DFT results

- tetragonal K2MnAsCl (P4/nmm, #129): r2SCAN+rVV10, averaged at 300 K mean hole mass 0.79 mₑ
- orthorhombic lithium calcium silver antimonide (Li2Ca3AgSb3) (Amm2, #38): r2SCAN, averaged at 300 K mean hole mass 0.28 mₑ
- trigonal magnesium manganese arsenide (MgMn2As2) (P-3m1, #164): r2SCAN, averaged at 300 K mean hole mass 0.69 mₑ
- Tl2ZnGeO4 (I-4): r2SCAN, averaged at 300 K mean hole mass 1.96 mₑ
- CsScCdPo3 (Cmcm): r2SCAN+rVV10, averaged at 300 K mean hole mass 0.32 mₑ
- alpha-mercury(I) molybdate (C2/c, #15): r2SCAN+rVV10, averaged at 300 K mean hole mass 0.88 mₑ
- trigonal sodium zinc scandium oxide (NaZn2ScO4) (P-3m1, #164): a calculation of effective masses (r2SCAN on HSE06's structure, without spin-orbit coupling) mean hole mass 1.81 mₑ, density-of-states mass of the electrons 0.35 mₑ, electron mass in the lightest direction 0.32 mₑ, electron mass in the heaviest direction 0.43 mₑ, electrons' distance to the next band at their edge 1.43 eV, density-of-states mass of the holes 3.54 mₑ
- orthorhombic CrSe (chromium monoselenide) (Cccm, #66): r2SCAN+rVV10, averaged at 300 K mean hole mass 1.26 mₑ